Simulation summary

AuCu4Sb (space group F-43m); HSEsol; density of states within about 0.2 eV of the Fermi level: 0.155 states/eV per atom
NbNi2Cu (space group P4/mmm), lattice fixed to that of NbIr2Cu; r²SCAN; density of states within about 0.2 eV of the Fermi level: 1.169 states/eV per atom; mean Fermi velocity: 1.858 10⁵ m/s; spin polarisation near the Fermi level: 73.34 %; largest spin moment on one atom: 0.604 μB